At the DFT-r2SCAN level, TaIrCoNi (I-4m2) (with the lattice vectors of TaIrPtNi) (remark: without LO-TO splitting) shows an ω_max(Γ) of 183 1/cm.
According to rVV10, CaSn2Br6 (R-3m) (remark: without LO-TO splitting) has an ω_max(Γ) of 222 1/cm.
According to PET-OMAD-S (machine-learned potential), BePbSSe (R3m) (remark: without LO-TO splitting) has an ω_max(Γ) of 580 1/cm.
At the HISS level, LiY2AuO2Te2 (P-4m2) (+2.4% uniaxial strain along [100]) (remark: without LO-TO splitting) shows an ω_max(Γ) of 483 1/cm.